Computed values

We ran MS-B86bl on Al3GaP2As2 (P-1) (remark: doubtful: it includes the strain energy of another functional's geometry) and found that its mixing enthalpy with respect to P21/m Ga₂PAs and P21/m Al₂PAs is -5.815 meV per atom.